binary-encounter-Bethe (BEB) theory on G0W0 levels//ωB97X-D3(BJ) gives gaseous TiOF2 (name: difluorooxotitanium) (remark: not checked against measurements) a total ionization cross section at an incident electron energy of 15 eV of 0.259 Å², a total ionization cross section at an incident electron energy of 20 eV of 1.59 Å², a total ionization cross section at an incident electron energy of 30 eV of 3.71 Å², a total ionization cross section at an incident electron energy of 50 eV of 5.88 Å², a total ionization cross section at an incident electron energy of 70 eV of 6.82 Å² and a total ionization cross section at an incident electron energy of 100 eV of 7.23 Å².
r2SCAN+rVV10 gives the band of the symmetric Si-N stretch of NH bonded to two Si (mixed with the antisymmetric Si-O stretch of O bonded to C and Si; the lower in wavenumber of 2 such; one mode per cell) at the reacting site after the step N-H* + Si(nPr)(OMe)3 → N-Si(nPr)(OMe)2* + MeOH on β-Si₃N₄(0001) with surface densities of 6.0 nm⁻² for NH₂ and 6.0 nm⁻² for NH (cell area 1.5 nm²) (remark: such values missed their lab check in r2SCAN+rVV10; the product may have lower forms) a harmonic normal-mode frequency of 775 1/cm.
HSE predicts that a C interstitial (Cᵢ) in ordered Hf₀.₅Zr₀.₅O₂ (No. 2) (atomically ordered alloy) has a distance between C and its nearest neighbor O in the -2 charge state of 1.39 angstrom.
B3LYP-D4/C-PCM with no outer waters predicts that [V(NO₃)(H₂O)₅]²⁺ in aqueous solution (capped trigonal prismatic, triplet, ligand bound by 2 O; ligand, in any protonation state: nitrate) has a length of the O–H bond to the most positive H atom of 0.973 angstrom, a ZPVE of 375.2 kJ mol⁻¹ and a coordination number of the V center of 7.
HSE06 on r2SCAN geometries predicts that an In atom (bonded to 5 O; 3.00 Å from the defect) at interstitial H (charge -1; as H on metal; nearest metals In at 1.8 Å, In at 2.3 Å, In at 2.7 Å, In at 3.0 Å and Ga at 3.2 Å) in amorphous In-Ga-Zn-O (In:Ga:Zn = 3:1:1) (remark: such values missed their lab check, which had only other elements; a learned potential made the glass; usually not the lowest form at this charge) has a ¹¹⁵In quadrupolar coupling constant C_Q of 114 MHz.
ωB97X-D3(BJ) gives the reactant complex of the gas-phase protolysis NbF5 + CH3C(O)OH → Nb(CH3C(O)O)F4 + HF (singlet) a H-F internuclear distance for the bond formed in going from reactants to products of 1.64 angstrom and a MBO of the H–F bond that forms in the reaction of 0.09.
r2SCAN+rVV10 gives a loss peak (mostly the O-H stretch of hydrogen-bonded OH bonded to Si) in the infrared difference spectrum (after less before, reacting groups only, field normal to the surface, 20 cm-1 line width) of the step Hf-O-H* + Hf(NMe2)4 → Hf-O-Hf(NMe2)3* + HNMe2 (earlier: HfCl4 binds at O-H and loses Cl as HCl, then H2O replaces the grafted group's Cl with OH, releasing HCl (three times)) on α-cristobalite SiO2(101) with 4.9 single silanols per nm² (1.6 nm² cell) (remark: not checked against measurements; the product may have lower forms) a magnitude of the negative IR difference peak per cell, as the intensity of one line of equal height of 250 km/mol.
binary-encounter-Bethe (BEB) theory on G0W0 levels//ωB97X-D3(BJ) gives gaseous InMeCl2 (name: dichloro(methyl)indium) (remark: not checked against measurements) a total ionization cross section at an incident electron energy of 12 eV of 0.268 Å², a total ionization cross section at an incident electron energy of 15 eV of 2.13 Å², a total ionization cross section at an incident electron energy of 20 eV of 5.53 Å², a total ionization cross section at an incident electron energy of 30 eV of 9.88 Å², a total ionization cross section at an incident electron energy of 50 eV of 13.4 Å² and a total ionization cross section at an incident electron energy of 70 eV of 14.1 Å².
PBEsol on HSE06 geometries predicts that a B-for-Ga substitution adjacent to a Fe-for-Ga substitution (BGa–FeGa) in hexagonal GaN (q = +1, S = 3, approximate C1 symmetry) (remark: a state with opposed spins is lower; not HSE06's ground state) has a total spin-up minus spin-down population of the B atoms of 0.02 electrons, a total spin-up minus spin-down population of the Fe atoms of 3.84 electrons, a total spin-up minus spin-down population of the Ga atoms of 0.16 electrons and a total spin-up minus spin-down population of the N atoms of 1.98 electrons.
r2SCAN+rVV10 gives the reaction Si-N + HBr → Si-Br + H-N of one molecule with one Si-N bond in silicon-rich hydrogenated amorphous silicon nitride (SiN:H) with 13% H (modelled as Si52N56H16) (at one 1.78 Å bond picked for a low transition state, with the attacked Si bonded to 3 N and 1 Si, and the leaving N to 3 Si at angles of 103° and 113° to the bond) (remark: this method missed its lab check on reaction energies; the glass is a bond-switching model; the attacked bond doesn't fully break) a ΔrE relative to the infinitely separated molecule and glass, negative if exoergic of -0.71 eV.
r2SCAN ΔSCF on r2SCAN+rVV10 geometries predicts that an O atom (in Cl2OV; bonded to V) of the adsorbed product of the step Si-H* + VOCl3 → Si-VOCl2* + HCl on hydrogen-passivated Si(100)-2×1 surface with a single H on every dimer atom (0.85 nm⁻² coverage) (remark: not checked against measurements; the product may have lower forms) has an O 1s binding-energy shift excluding final-state relaxation, relative to O bound to V in gaseous VOCl₃ of -0.82 eV.
TASK on r2SCAN+rVV10 geometries gives a shorted capacitor of wurtzite AlN (0001) on Pt(111) and under Ti-ended TiN(111) (8 cation planes thick, fcc Pt and rock-salt TiN strained to fit the film, abrupt single-domain model, polarized away from the top interface) (remark: the same calculation in HSE06 missed its lab check) an electron SBH at the interface on the tail side of the polarization vector of 2.77 eV, an electron Schottky barrier height with polarization pointing toward the interface of 4.42 eV, a hole barrier height for polarization directed away from the interface of 3.28 eV and a hole injection barrier at the electrode to which the polarization points of 1.63 eV.